Simulation summary

crystal & space group & system & functional & remark & sum of the unrelaxed surface energies of the two cleavage faces (γ$_{1}$ + γ$_{2}$) [J m-2] & critical stress σ$_{c}$ for rigid cleavage, estimated at the r²SCAN peak-stress opening [GPa] \\
\hline
ZrO2 & P42/nmc & cleavage on the (100) plane, tetragonal structure, cut between atomic planes 1.80 Å apart, with Zr and O outermost on both sides & PBEsol on rescaled r²SCAN geometries & not checked against measurements & 4.39 & 32.6 \\